DFT results

Formula	Symmetry	Theory	Bulk elastic modulus [GPa]
Ag6SiF12	R-3	r2SCAN	61
V2Ir3Pt	Cmmm	r2SCAN	305